First-principles data

Task: estimate the RPBE//r2SCAN+rVV10 result for the removal of one surface atom as NH3(g) on AlN(0001) surface precovered with 3/4 ML OH and 1/4 ML H2O atop Al, with 8.0 HCl per nm² then adsorbed (1.00 nm² cell) (remark: not checked against measurements; a rebuilt layer, which a real surface needn't reach; an upper bound; the polar slab has an unscreened field; the starting surface has a lower form).
Answer: removal energy at the easiest site found, with any ligands taken from the surface 0.39 eV

Q: What does optB86b-vdW give for SnSSe on ZrS2 with the Se plane at the interface (Se-Sn-S upward), midway between AbC AbC and AbC BcA stacking (sites lettered from the bottom, anions in capitals, strained to a common lattice) (remark: not checked against measurements; sensitive to the choice of valence shells)?
A: The stacking energy relative to AbC AbC is 20.20 meV per unit cell and the vdW gap d_vdW (atomic plane to atomic plane) is 3.132 Å.

Task: estimate the r2SCAN + T-matrix and Boltzmann transport result for substitutional W on the In site in Ga1 In1 O4 Zn1 in R3m, No. 160 (ordered model, charge +2, 1 unpaired electron, no free-carrier scattering, 1e20 defects/cm³) (remark: this method missed its lab check on dopants that give free carriers; the defect's scattering is probably a little low; leaves out scattering by the defect's spin or reorientation; the change in the bonds probably reaches beyond the atoms calculated; the real, disordered material conducts heat much less well).
Answer: average phonon-defect scattering rate at 0.5 THz due to force-constant changes only 0.050 ns⁻¹, average phonon-defect scattering rate at 1 THz due to force-constant changes only 0.91 ns⁻¹, average phonon-defect scattering rate at 1.5 THz due to force-constant changes only 8.0 ns⁻¹, average phonon-defect scattering rate at 2 THz due to force-constant changes only 80 ns⁻¹, average phonon-defect scattering rate at 3 THz due to force-constant changes only 60 ns⁻¹ and average phonon-defect scattering rate at 4 THz due to force-constant changes only 93 ns⁻¹

Task: estimate the DFT-HSE06 result for an O-vacancy defect near the HfO2(100) (orthorhombic)/SiO2 (amorphous) interface (5.0 Å into the amorphous SiO2 from interface 1, total charge 0, reaction: Si-Si + H2O → Si-OH + H-Si) (remark: one path at one site in one model; may include a change elsewhere in the stack; the start differs between HSE06 and r2SCAN; not checked against measurements).
Answer: E_a (forward) 1.41 eV

Q: What does r2SCAN+rVV10 give for a free-standing HfO2 slab (parent phase: polar orthorhombic Pca21, orientation: (010), cation layers: 6) (polar axis c, with 1 H2O taken up on each face per 26 Å² cell) (remark: this method missed its lab check; the bare film is only metastable)?
A: The average adsorption energy E_ads per H2O molecule, referenced to the clean slab (negative if favourable) is -2.136 eV.

Task: estimate the HISS result for a dangling bond of C3≡Si• type near the SiO2/4H-SiC(11-20) interface (0.8 Å into the 4H-SiC from interface 1, total charge 0, reaction: Si-H + HF → Si-F + H2) (remark: one path at one site in one model; an end point may not be fully relaxed; not checked against measurements).
Answer: E_a (forward) 2.24 eV, backward barrier 1.62 eV and energy change of the reaction (products minus reactants) 0.62 eV

Task: estimate the binary-encounter-Bethe (BEB) theory on G0W0 levels//ωB97X-D3(BJ) result for gaseous OsMe3 (name: trimethylosmium) (remark: not checked against measurements).
Answer: maximum total ionisation cross section by electron impact 18.8 Å² and electron ionization (EI) cross-section peak energy 66 eV

Task: estimate the r2SCAN+rVV10 result for a regular Hf-O bond near the interface of amorphous HfO2 on monolayer WS2 (2.2 Å into the amorphous HfO2 from interface 1, total charge 0, reaction: Hf-O + HF → Hf-F + H-O) (remark: one path at one site in one model; not checked against measurements).
Answer: relative energy of the final state (zero: separated neutral site and HF gas molecule) -1.20 eV

Task: estimate the rev-vdW-DF2 result for Rh(111) precovered with 10.2 Si/nm² and bearing adsorbed Rh(C2H4)2(acac) (1.57 nm² cell, acac: acetylacetonate) (remark: the surface itself rearranges; a bond is so stretched that an adsorbate may be little more than its pieces; an adsorbed state may be short-lived).
Answer: shortest Rh–Si bond length between adsorbate and surface 2.32 Å, shortest C–Si bond length between adsorbate and surface 2.01 Å, shortest O–Si bond length between adsorbate and surface 1.72 Å, d_max(Rh-C) within the adsorbate 2.29 Å, maximum C–C bond distance in the adsorbate 1.52 Å and d_max(C-O) within the adsorbate 1.46 Å

Task: estimate the rev-vdW-DF2 result for the band of the O-H stretch of OH bonded to Si (one mode per cell) at the reacting site after the step O-SiMe3* + SiCl4 → O-SiCl3* + SiMe3Cl (earlier: SiMe3(NMe2) binds at O-H and loses NMe2 as HNMe2) on low-cristobalite SiO2(101) (single-silanol coverage: 4.9 nm⁻²) (1.6 nm² cell) (remark: the product may have lower forms).
Answer: d_avg of the bonds involved in the stretching mode 0.971 Å

Task: estimate the DFT-r2SCAN result for an O atom (bonded to 3 Ga; 3.56 Å from the defect) at an O vacancy (charge +2; the missing O was bonded to 2 Ga and 1 Zn; nearest metals Zn at 1.9 Å, Ga at 1.9 Å, Ga at 3.0 Å, Zn at 3.3 Å and Ga at 3.5 Å) in amorphous Ga-Zn oxide (Ga:Zn = 2:1) (remark: not checked against measurements; a learned potential made the glass; without the cell's charged background, about 0.2 eV higher per unit of positive charge; with the core hole its sign may differ).
Answer: initial-state chemical shift of the O 1s binding energy from its mean in the defect-free film 0.67 eV and defect-induced initial-state shift in the O 1s binding energy of the same atom 0.27 eV

Task: estimate the r2SCAN+rVV10 result for the reaction N-H* + Sb(NMe2)3 → N-Sb(NMe2)2* + HNMe2 (first ligand exchange) on β-Si3N4(0001) terminated with 6.0 NH2 and 6.0 NH groups per nm² (1.50 nm² cell).
Answer: Bader charge of the reacting H atom at the transition state 0.49 e and Bader charge of the reacting Sb atom at the transition state 1.62 e

Q: What does harmonic transition-state theory on optB88-vdW//rev-vdW-DF2 give for the reaction Ir(cod)(Cp)* → Ir(cyclo[CCHCHCHCH])(cod)* + H* on Ir(111) precovered with 7.4 O per nm² (1.61 nm² cell, cod: 1,5-cyclooctadiene) (remark: the same calculation in rev-vdW-DF2 missed its lab check on clean surfaces' barriers; the barrier may be too high, as the path starts above the reactants' lowest state; may be too fast, as any rise to the separated fragments isn't counted)?
A: The log10 k_f(200 °C) in s⁻¹ is 4.7, the log10 k_f(300 °C) in s⁻¹ is 6.2 and the log10 k_f(400 °C) in s⁻¹ is 7.3.

Q: What does r2SCAN+rVV10 give for one N2 molecule in Ga2O3 (amorphous) (at one cell's bottleneck, in a ring of 5 Ga and 5 O atoms, centred 1.68 Å from the nearest atom of the undisturbed glass, closest contact N to O 2.17 Å) (remark: not checked against measurements; a learned potential made the glass; for the intact gas, which may also react with the glass; a lower path may be missing)?
A: The permeation barrier (highest point on the lowest-barrier path through the glass, relative to the free gas) is 4.32 eV, the overall diffusion barrier along the optimal minimum-energy path (MEP) through the glass, referenced to the lowest-energy site is 3.54 eV and the ZPE correction to the permeation barrier is 0.08 eV.

Q: What does r2SCAN molecular dynamics give for the recoil ejection of MoO4 from the surface of monolayer of MoS2, then modified (S replaced by 2 O: 11.5 per nm²) (kick along the outward normal to the group MoO4 as a whole with ligands that it shared with its neighbours, which has 2 Mo-O and 3 O-Mo bonds to the surface and whose Mo lies 1.85 Å below the highest atom, 1.40 nm² cell at 0 K, one trajectory after a recoil of 24.06 eV, the departing fragment being the kicked atoms with any ligands that hung on them, less any that have broken away)?
A: The rise of the departing fragment at 9.73 fs is 0.52 Å, the rise of the departing fragment at 20.14 fs is 1.03 Å, the rise of the departing fragment at 30.7 fs is 1.51 Å, the rise of the departing fragment at 42.78 fs is 2.01 Å, the rise of the departing fragment at 57.12 fs is 2.57 Å and the rise of the departing fragment at 69.76 fs is 3.02 Å.

Q: What does RPBE give for an O vacancy near the interface of SiO2 on Si0.75Ge0.25(001) strained to Si (0.9 Å into the Si0.75Ge0.25 from interface 1, total charge 0, reaction: Si-Si + HCl → Si-Cl + H-Si) (remark: one path at one site in one model; an end point may not be fully relaxed; not checked against measurements)?
A: The relative energy of the initial state (zero: separated neutral site and HCl gas molecule) is 1.32 eV and the relative energy of the final state (zero: separated neutral site and HCl gas molecule) is 0.46 eV.